First-principles data

When cubic Mg12RhCu6 (Im-3) is calculated with DFT-r2SCAN, the states at the Fermi level per eV per atom of its element (Rh 4d) is 0.28 and the states at the Fermi level per eV per atom of its element (Cu 3d) is 0.042.
We ran r²SCAN+rVV10 on rhombohedral SrCaIrZn (R3m) and found that its states at the Fermi level per eV per atom of its element (Sr 4d) is 0.70, its states at the Fermi level per eV per atom of its element (Ca 3d) is 0.48, its states at the Fermi level per eV per atom of its element (Ir 5d) is 0.64 and its states at the Fermi level per eV per atom of its element (Zn 3d) is 0.025.
We ran r²SCAN+rVV10 on monoclinic NaAgCl5 (C2/c) and found that its states at the Fermi level per eV per atom of its element (Ag 4d) is 0.21 and its states at the Fermi level per eV per atom of its element (Cl 3p) is 0.088.
We ran r²SCAN+rVV10 on orthorhombic SbTe (Imm2) and found that its states at the Fermi level per eV per atom of its element (Sb 5s) is 0.006, its states at the Fermi level per eV per atom of its element (Sb 5p) is 0.034, its states at the Fermi level per eV per atom of its element (Te 5s) is 0.002 and its states at the Fermi level per eV per atom of its element (Te 5p) is 0.034.
We ran DFT-r2SCAN on TbOsGa3 (Pm-3m) and found that its states at the Fermi level per eV per atom of its element (Tb 5d) is 0.29, its states at the Fermi level per eV per atom of its element (Os 5d) is 0.85, its states at the Fermi level per eV per atom of its element (Ga 4s) is 0.059 and its states at the Fermi level per eV per atom of its element (Ga 4p) is 0.19.
When orthorhombic TiIrZn (Cmcm) is calculated with DFT-r2SCAN, the states at the Fermi level per eV per atom of its element (Ti 3d) is 0.57, the states at the Fermi level per eV per atom of its element (Ir 5d) is 0.17 and the states at the Fermi level per eV per atom of its element (Zn 3d) is 0.010.
We ran DFT-r2SCAN on hexagonal Y3Al (P63/mmc) and found that its states at the Fermi level per eV per atom of its element (Y 4d) is 1.01 and its states at the Fermi level per eV per atom of its element (Al 3p) is 0.27.
We ran DFT-r2SCAN on tetragonal EuAg2Si2 (I4/mmm) and found that its states at the Fermi level per eV per atom of its element (Eu 5d) is 0.33, its states at the Fermi level per eV per atom of its element (Eu 4f) is 0.94, its states at the Fermi level per eV per atom of its element (Ag 4d) is 0.059 and its states at the Fermi level per eV per atom of its element (Si 3p) is 0.30.
We ran DFT-r2SCAN on monoclinic AgSb (C2/m) and found that its states at the Fermi level per eV per atom of its element (Ag 4d) is 0.048, its states at the Fermi level per eV per atom of its element (Sb 5s) is 0.051 and its states at the Fermi level per eV per atom of its element (Sb 5p) is 0.39.
We ran DFT-r2SCAN on In4Ga2Bi (Cmmm) and found that its states at the Fermi level per eV per atom of its element (In 5s) is 0.14, its states at the Fermi level per eV per atom of its element (In 5p) is 0.25, its states at the Fermi level per eV per atom of its element (Ga 4s) is 0.077, its states at the Fermi level per eV per atom of its element (Ga 4p) is 0.30, its states at the Fermi level per eV per atom of its element (Bi 6s) is 0.040 and its states at the Fermi level per eV per atom of its element (Bi 6p) is 0.54.
We ran DFT-r2SCAN on orthorhombic Y2NiSi3 (Fmmm) and found that its states at the Fermi level per eV per atom of its element (Y 4d) is 0.75, its states at the Fermi level per eV per atom of its element (Ni 3d) is 0.40 and its states at the Fermi level per eV per atom of its element (Si 3p) is 0.14.
We ran r²SCAN+rVV10 on Sn3Te2S (C2/c) and found that its states at the Fermi level per eV per atom of its element (Sn 5s) is 0.00, its states at the Fermi level per eV per atom of its element (Sn 5p) is 0.003, its states at the Fermi level per eV per atom of its element (Te 5s) is 0.001, its states at the Fermi level per eV per atom of its element (Te 5p) is 0.001 and its states at the Fermi level per eV per atom of its element (S 3p) is 0.00.
When La3SbN (Cmmm) is calculated with r²SCAN+rVV10, the states at the Fermi level per eV per atom of its element (La 5d) is 0.77, the states at the Fermi level per eV per atom of its element (La 4f) is 0.11, the states at the Fermi level per eV per atom of its element (Sb 5s) is 0.008, the states at the Fermi level per eV per atom of its element (Sb 5p) is 0.14 and the states at the Fermi level per eV per atom of its element (N 2p) is 0.049.
When orthorhombic Ag3PtCl8 (C222) is calculated with r²SCAN+rVV10, the states at the Fermi level per eV per atom of its element (Ag 4d) is 0.81, the states at the Fermi level per eV per atom of its element (Pt 5d) is 0.097 and the states at the Fermi level per eV per atom of its element (Cl 3p) is 0.37.
We ran r²SCAN+rVV10 on SrCa2F (Fd-3m) and found that its states at the Fermi level per eV per atom of its element (Sr 4d) is 0.62, its states at the Fermi level per eV per atom of its element (Ca 3d) is 0.29 and its states at the Fermi level per eV per atom of its element (F 2p) is 0.013.
We ran DFT-r2SCAN on Hf2TaRh (P4/mmm) and found that its states at the Fermi level per eV per atom of its element (Hf 5d) is 0.62, its states at the Fermi level per eV per atom of its element (Ta 5d) is 0.81 and its states at the Fermi level per eV per atom of its element (Rh 4d) is 0.34.